DFT results

According to DD-r2SCANH, C$_{9}$H$_{7}$N$_{5}$ in P$\bar{1}$ (at 1.5 GPa) has a computed VBM–CBM gap of 6.1 eV.
At the PET-OMAD-S+D3(BJ) (machine-learned potential) level, As$_{5}$P$_{3}$ in P1 (P1 order with 75% unlike pairs) shows an atomic volume of 19 A^3/atom.